wurtzite GaP(11-20) slab, slab thickness = 9.6 Å | HSE06@PBE | ionization potential: 5.90 eV [lab value: GaP (F-43m): ionisation energy 6.01 eV]
NbW2CN2(100) slab in C2, slab thickness = 12.1 Å | DFT-PBE | work function: 3.62 eV
BaAu2 in P6/mmm | DFT (LDA) (remark: doubtful) | density of states within about 0.2 eV of the Fermi level: 0.308 states/eV per atom
orthorhombic LaScO3 in Pnma, (100) surface, 5.8 Å film | r²SCAN+D3(BJ) | surface energy: 1.43 J/m²
BaMgGe in P4/nmm, (100) surface, 11.6 Å film | BLYP | work function: 2.62 eV
1T-TiSe2, ultrathin sheet, 3 ML | PBE+D3(BJ) | cleavage energy: 0.61 J/m²
YScN2(110) slab in P4/mmm, slab thickness = 7.0 Å | PW91 (remark: doubtful: the gap is so narrow that the bands may be crossed or inverted) | theoretical band gap: 0.14 eV
NbS2Cl2 in C2/m, Vac_S[0] defect (site 2 of 2), periodic cell with 30 atoms | PBE+D3(BJ) | largest shift of a host atom: 0.865 Å
YNbO4(100) slab in P21, slab thickness = 5.1 Å | DFT-PBE (remark: doubtful: it includes the strain energy of another functional's geometry) | surface energy: 0.87 J/m²
Pt3Se4Te2 in P3m1, ultrathin sheet, 2 ML | PBE+D3(BJ) (remark: doubtful) | work function: 4.82 eV
Ni2CuSn in Ama2 | DFT-PBE | density of states within about 0.2 eV of the Fermi level: 0.591 states/eV per atom
GeSi3C3Sn in R3m | DFT-PBEsol | volume: 13.8 Å³ per atom